Compound & Functional & Result \\
\hline
InGaSb$_{2}$(100) [zincblende (110)] grown on MgF$_{2}$(110) & r2SCAN+rVV10 with HSE06 band edges & E$_{v}$(InGaSb$_{2}$) - E$_{v}$(MgF$_{2}$) 6.57 eV; E$_{c}$(InGaSb$_{2}$) - E$_{c}$(MgF$_{2}$) -2.95 eV \\
Zr5Si3 on Ga2AsSb(110) & r²SCAN & interfacial energy per unit area (γ$_{int}$) 0.174 J m-2 \\